First-principles data

compound & space group & system & method & result \\
\hline
WSiC2 (11-20) surface & P3m1, no. 156 & slab thickness = 4.6 Å & DFT-LDA & work function 4.6 eV \\
Cd2InGa3S8 & C2, no. 5 & - & PBE0 & calculated band gap 2.9 eV \\
orthorhombic NiGe & Pnma & (100) surface, 10.6 Å film & r²SCAN & surface energy per unit area 2.0 J/m² \\
Co2PtNi & Cmmm, no. 65 & - & r²SCAN & average DOS within approximately ±0.4 eV of the Fermi level 0.840 states/eV per atom; spin polarisation in the vicinity of the Fermi level -68.21 %; largest single-site spin moment (m_max) 1.991 Bohr magnetons \\